Calculated properties

- Mo2W2STe7 in P3m1, neutral vacant Te site (site 5 of 7), 36-atom cell: r2SCAN calculated gap between filled and empty levels 0.087 eV
- (100) NbK2FrO4 surface in I-42m, 6.5 Å film: PBEsol surface energy 0.3 J/m2
- Ti2V3Fe in R-3m: OFR2 density of states within about 0.4 eV of the Fermi level 1.083 states/eV per atom
- HfTi2BaO6 in Pmn2_1, Ba-site Rb, 1 in 4: HSE06 calculated widest gap near the Fermi level 2.310 eV, calculated gap between filled and empty levels 0.515 eV, net spin moment of the cell 7 μB, largest spin moment on one atom 0.741 μB
- (110) Ir4TiSc3 surface in P4/mmm, 6.6 Å film: HSE06 (remark: doubtful: it includes the strain energy of another functional's geometry) surface energy 2.1 J/m2
- Pt9Ti2Ge in P4/mmm, neutral vacant Pt site (site 1 of 4), 24-atom cell: PBEsol (remark: doubtful: the average over energy may be far from the value at the Fermi level itself, and can even change the other way) density of states within about 0.4 eV of the Fermi level 0.514 states/eV per atom
- Sn2MnZr6 in P-62m: PET-OMat-S (machine-learned potential) volume 22 Å³/atom
- 4Hb-TaSe2 in P63/mmc, Ge substituting for Se (site 1 of 2), 1 in 24: PET-OMAD-S (machine-learned potential) (remark: doubtful: it includes the strain energy of another functional's geometry) substitution energy 2.1 eV
- (110) Ga2GeTe surface in I-42d, 12.6 Å film: HSE06 electron affinity 3.8 eV
- Y4Zn3Al in Pmmm: MS1 density of states within about 0.4 eV of the Fermi level 0.715 states/eV per atom
- AlCuAgSc in F-43m, Al-site Pb, 1 in 8: PBEsol substitution energy 0.7 eV
- Au7K4Ge2 in R-3m, Ge-site Si, 1 in 4: BLYP density of states within about 0.4 eV of the Fermi level 0.234 states/eV per atom